First-principles data

1. LiNbO3-type lithium tantalate, nickel-for-tantalum substitution: r2SCAN m_loc(Ni), q = +2, PAW-sphere projection -0.04 Bohr magnetons, m_loc(Ni), q = -2, PAW-sphere projection 0.91 Bohr magnetons, m_loc(Ni), q = -3, PAW-sphere projection 1.66 Bohr magnetons
2. cubic scandium oxide, nickel interstitial defect: r2SCAN (remark: a lower state may be missing) m_loc(Ni), q = +2, PAW-sphere projection 1.51 Bohr magnetons, m_loc(Ni), q = +1, PAW-sphere projection 0.89 Bohr magnetons